{"formula": "AuCu₂AsSe₃S", "sg": "Cm", "case": "-3% uniaxial strain along [001]", "xc": "PBE", "cell volume per atom [A^3/atom]": 22.5}
{"formula": "SrFeZrTiO₆", "sg": "F4̄3m", "case": "on the lattice of SrCaZrTiO6", "xc": "PBE", "computed energy gap [eV]": 0.00}
{"formula": "PtCoOSe", "sg": "R3m", "case": "-3.6% biaxial strain in the (10-10) plane, other dimensions held", "xc": "PBE", "remark": "doubtful", "strain energy per atom [meV atom⁻¹]": 54.77}
{"formula": "NbW₆", "sg": "C2/m", "case": "+3% biaxial strain in the (001) plane, other dimensions held", "xc": "PBE", "nearest-neighbor distance averaged over all atoms [Å]": 2.768, "shortest bond length from Nb to its first coordination sphere [Å]": 2.768, "largest Nb–ligand distance in the first coordination shell [Å]": 2.880}
{"formula": "PbAs₂O₆", "sg": "P3̄1m", "xc": "PET-OMat-S (machine-learned potential)", "cell volume per atom [A^3/atom]": 13.3}
{"formula": "HfTiSi8C10", "sg": "Cm", "xc": "PET-OMat-S (machine-learned potential)", "ΔE_f [eV per atom]": -0.15}
{"formula": "Ge₆Si₅C", "sg": "P3m1", "xc": "rSCAN", "remark": "doubtful: the cell isn't fully relaxed", "near-Fermi-level density of states (DOS, window half-width ≈ 0.4 eV) [states/eV per atom]": 0.073}
{"formula": "6H-SiC", "sg": "P63mc", "case": "started as P63mc", "xc": "r2SCAN", "remark": "doubtful: it includes the strain energy of another functional's geometry", "E − E_ZB [meV atom⁻¹]": -0.21}
{"formula": "ZrBeSi", "sg": "P6₃/mmc", "case": "-2% biaxial strain in the (11-20) plane", "xc": "LDA", "cell volume per atom [A^3/atom]": 13.6}
{"formula": "RuFe2Ni", "sg": "P4/mmm", "xc": "TPSS", "near-Fermi-level density of states (DOS, window half-width ≈ 0.2 eV) [states/eV per atom]": 1.531, "spin polarization near the Fermi level [%]": -23.71, "maximum atom-resolved spin moment [Bohr magnetons]": 2.795}
{"formula": "Ag2InGaS4", "sg": "I-4", "xc": "PET-MAD-S 1.6+D3(BJ) (machine-learned potential)", "second-order elastic constant C44 [GPa]": 18.42, "Hill-averaged Poisson ratio": 0.390, "longitudinal wave velocity of the polycrystalline aggregate [km s⁻¹]": 4.092, "transverse acoustic velocity v_T in polycrystalline form [km s⁻¹]": 1.736, "Debye temperature from elastic constants [K]": 206.6}
{"formula": "NaNbO2S", "sg": "P4/mmm", "xc": "PBEsol", "density [g/cm³]": 3.926, "nearest-neighbor distance averaged over all atoms [Å]": 2.224, "a-axis lattice constant [Å]": 3.913, "lattice parameter c [Å]": 4.971, "mean bond length between the Nb site and its 4 nearest neighbours [Å]": 1.957}
{"formula": "CsRbI₂", "sg": "P4/mmm", "xc": "HSE06", "computed energy gap [eV]": 4.60}
{"formula": "K2ClBr", "sg": "R-3m", "case": "+3% uniaxial strain along [11-20], other dimensions held", "xc": "SevenNet-l3i5+D3(BJ) (machine-learned potential)", "lowest zone-center optical phonon frequency (negative if imaginary) [1/cm]": 77.16}
{"formula": "Ga₅P₃As₂", "sg": "R3m", "xc": "PBEsol", "density [g/cm³]": 4.657, "nearest-neighbor distance averaged over all atoms [Å]": 2.376, "a-axis lattice constant [Å]": 3.907, "lattice parameter c [Å]": 47.87, "mean bond length between the Ga site and its 4 nearest neighbours [Å]": 2.393}
{"formula": "TiSnSSe₃", "case": "two-dimensional crystal, +2% uniaxial strain along a shortest lattice vector, other dimensions held", "xc": "PBE", "remark": "doubtful", "strain energy per atom [meV atom⁻¹]": 3.060}